Computed values

| formula | system | functional | remark | initial-state part of the N 1s shift (relative to N bonded to 2 C and Ta in gaseous Ta(NMe2)5, a mean over 5 such atoms, after adding the adsorbate-free surface's work function) [eV] |
|---|---|---|---|---|
| bare (111)-oriented copper surface | N atom (in C2H6N; bonded to 2 C, and to 2 Cu of the surface) of the adsorbed product of the step Ta(NMe2)5 → Ta(NMe2)4* + NMe2*, adsorbed at a surface density of 1.14 × 10¹⁴ per cm² | r2SCAN ΔSCF on r2SCAN+rVV10 geometries | not checked against measurements; the product may have lower forms | 2.08 |